| Formula | Space group | Case | Method | Remark | Ordinary weak-field Hall coefficient at 295 K (negative if electron-like) (field along a) [×10⁻¹⁰ m³/C] | Ordinary weak-field Hall coefficient at 295 K (negative if electron-like) (field along b) [×10⁻¹⁰ m³/C] | Ordinary weak-field Hall coefficient at 295 K (negative if electron-like) (field along c) [×10⁻¹⁰ m³/C] | Ordinary weak-field Hall coefficient at 295 K (negative if electron-like) (averaged over directions) [×10⁻¹⁰ m³/C] |
|---|---|---|---|---|---|---|---|---|
| Pd2Si3Y3 | Cmcm | structure optimized with r2SCAN, axes chosen so that c > b > a | HSE06 + Boltzmann transport with a constant relaxation time | the same calculation in r2SCAN missed its lab check on Hall coefficients for a constant mean free path; so anisotropic that a polycrystal's value can lie far from the mean | -8.67 | 8.55 | 10.3 | 3.38 |